First-principles data

1. monoclinic O9 Se3 Te1 (space group Cc): r2SCAN hole mass (at 13° from the normal to the bc plane) 9.2 m_e, hole mass (along b) 35 m_e, hole mass (at 13° from c) 38 m_e
2. orthorhombic Mn1 Rb2 S4 Si1 (space group Fddd): r²SCAN+rVV10 elastic constant (C44) 7.9 GPa, elastic constant (C55) 8.1 GPa, elastic constant (C66) 10.9 GPa
3. monoclinic Na2 Se4 Si1 (space group C2/m): r²SCAN+rVV10 volume 26.2 Å³/atom
4. monoclinic Ir7 Si4 Y3 (space group C2/m): r2SCAN mean interband ε2 from 800 to 2500 nm 37
5. C8H17BrN2 (space group P21): r²SCAN+rVV10 shifted to the HSE06 gap refractive index at long wavelengths 1.65, electronic permittivity 2.72, refractive index at 589 nm 1.67, birefringence at long wavelengths 0.004, birefringence at 589 nm 0.004, Abbe number 52
6. hexagonal Ge1 Hf3 Sb2 Zr3 (space group P-62m): r2SCAN nearest neighbours (Hf–Ge) 2.68 Å, nearest neighbours (Hf–Sb) 2.90 Å, nearest neighbours (Zr–Ge) 3.00 Å
7. tetragonal Ba2 Mg1 Pt4 Sn3 (space group P-4m2): r2SCAN states at the Fermi level 0.58 per eV per atom
8. triclinic Au6 Cu2 Pd3 (space group P-1): r2SCAN electrons per atom (filled shells, Pd 4d) 9.5, band centre from the Fermi level (filled shells, Pd 4d) -2.27 eV, electrons per atom (filled shells, Cu 3d) 9.8, band centre from the Fermi level (filled shells, Cu 3d) -2.17 eV, electrons per atom (filled shells, Au 5d) 9.7, band centre from the Fermi level (filled shells, Au 5d) -4.35 eV